a single Ga adatom on bare anatase TiO2(101) by transition-state theory on HSE06//r²SCAN+rVV10 with r²SCAN+rVV10's prefactor (remark: the same calculation in r2SCAN+rVV10 missed its lab check on barriers; the program warned about an electronic state) => single-path hopping rate in the most favourable direction at 25 °C 1.3e+08 s⁻¹, single-path hopping rate in the most favourable direction at 100 °C 9.8e+08 s⁻¹, single-path hopping rate in the most favourable direction at 250 °C 1e+10 s⁻¹, single-path hopping rate in the most favourable direction at 400 °C 3.6e+10 s⁻¹
adsorbate-free Pt (111) facet, N atom (bonded to 2 H and C) of intact adsorbed aniline, adsorbate coverage of 0.94 per nm² by r²SCAN ΔSCF on r²SCAN+rVV10 geometries (remark: its lab check passed, but had no case like this) => N 1s core-level binding energy (CLBE, Fermi-level reference, aligned to one measured peak) 399.33 eV
gallium mononitride, Hg dopant on a Ga site, charge +1, spin 1, about Cs symmetry, nucleus: N with 3 Ga at 1.91 to 1.95 Å and 1 Hg at 2.12 Å, 3.57 Å from the atom with the most spin, mean of 2 alike by HSE06 => net p-electron spin within the atom's projector augmented-wave sphere 0.116 electrons
molybdenum monocarbide [P-6m2], vacancy-mediated K diffusion, Mo-site substitutional–vacancy pair, vacancy also on the Mo site by optB86b-vdW on r²SCAN geometries (remark: not checked against measurements; activation energies built on it missed their lab check) => migration barrier in all three dimensions 4.55 eV, energy of the highest solute–vacancy exchange transition state above the lowest-energy solute–vacancy pair 4.55 eV